First-principles data

At the Stillinger-Weber (force field) level, Zn4S2TeSe (space group P-4m2) (1 + 1 superlattice) shows a Hill-averaged shear modulus GH of 35.17 GPa, a modulus of elasticity (Hill average) of 93.39 GPa, a C11 of 153.1 GPa, a C12 of 59.37 GPa, a C13 of 70.32 GPa and a C33 of 112.7 GPa.
At the PET-OMat-S (machine-learned potential) level, Cr1 Nb1 P4 Ta2 (space group Pmm2) (1 + 1 superlattice) shows a Hill-averaged shear modulus GH of 105.6 GPa, a modulus of elasticity (Hill average) of 266.2 GPa, a Voigt-Reuss-Hill Poisson ratio ν_VRH of 0.260, a polycrystalline longitudinal sound velocity of 6.146 km s⁻¹, an isotropic aggregate VS of 3.501 km s⁻¹ and a Debye temperature (elastic) of 467.8 K.
According to PET-MAD-S 1.6 (machine-learned potential), C2 Cd1 Se2 Ti2 Zn1 (space group Pmm2) (1 + 1 superlattice) has a Hill-averaged shear modulus GH of 24.47 GPa and a modulus of elasticity (Hill average) of 67.14 GPa.
According to PET-OMat-S (machine-learned potential), Al2 Ge1 Si1 Y1 (space group P-3m1) (2 + 2 superlattice) has a Hill-averaged shear modulus GH of 40.43 GPa, a modulus of elasticity (Hill average) of 102.0 GPa, a C11 of 119.5 GPa, a C12 of 43.28 GPa, a C13 of 50.50 GPa and a C33 of 114.9 GPa.
At the PET-OMat-S (machine-learned potential) level, TaNbGa6 (space group Cmme) (2 + 2 superlattice) shows a Hill-averaged shear modulus GH of 77.30 GPa and a modulus of elasticity (Hill average) of 192.1 GPa.
According to PET-MAD-S 1.6 (machine-learned potential), ordered Hf0.5Zr0.5H2 (space group R-3m) has a Hill-averaged shear modulus GH of 25.26 GPa, a modulus of elasticity (Hill average) of 70.13 GPa, a C11 of 159.7 GPa, a C12 of 86.08 GPa, a C13 of 69.24 GPa and a C33 of 173.8 GPa.
At the MACE-MPA-0 (machine-learned potential) level, As1 P1 Pd2 Sr1 (space group I4mm) shows a Hill-averaged shear modulus GH of 29.42 GPa, a modulus of elasticity (Hill average) of 78.84 GPa, a C11 of 132.6 GPa, a C12 of 33.87 GPa, a C13 of 72.91 GPa and a C33 of 120.3 GPa.
According to MACE-MPA-0 (machine-learned potential), Al2 C1 O1 (space group R3m) has a Hill-averaged shear modulus GH of 79.55 GPa, a modulus of elasticity (Hill average) of 202.9 GPa, a C11 of 321.5 GPa, a C12 of 136.4 GPa, a C13 of 69.59 GPa and a C33 of 211.9 GPa.
According to GFN1-xTB (tight binding), diamond-cubic Ge (space group Fd-3m) has a Hill-averaged shear modulus GH of 34.38 GPa, a modulus of elasticity (Hill average) of 88.55 GPa, a C11 of 105.8 GPa, a C12 of 51.44 GPa and a C44 of 40.24 GPa. As measured, it has a shear modulus of 54.5 GPa (isotropic aggregate from single-crystal elastic data), a Young's modulus of 132 GPa, a C11 of 128.35 GPa (single crystal, 298 K), a C12 of 48.23 GPa (single crystal, 298 K) and a C44 of 67.1 GPa (single crystal, 298 K).
At the Stillinger-Weber (force field) level, Cd3 S2 Se2 Te2 Zn3 (space group Pc) (2 + 2 superlattice) shows a Hill-averaged shear modulus GH of 30.95 GPa and a modulus of elasticity (Hill average) of 79.87 GPa.
According to MACE-MPA-0 (machine-learned potential), C1 Ge3 Pb1 Si2 Sn1 (space group Pm) (2 + 2 superlattice) has a Hill-averaged shear modulus GH of 13.28 GPa, a modulus of elasticity (Hill average) of 36.52 GPa, a Voigt-Reuss-Hill Poisson ratio ν_VRH of 0.375, a polycrystalline longitudinal sound velocity of 3.452 km s⁻¹, an isotropic aggregate VS of 1.542 km s⁻¹ and a Debye temperature (elastic) of 182.8 K.
According to Stillinger-Weber (force field), Cd1 Hg1 Te4 Zn2 (space group P3m1) (1 + 1 superlattice) has a Hill-averaged shear modulus GH of 18.69 GPa, a modulus of elasticity (Hill average) of 49.67 GPa, a C11 of 80.58 GPa, a C12 of 37.86 GPa, a C13 of 31.89 GPa and a C33 of 71.54 GPa.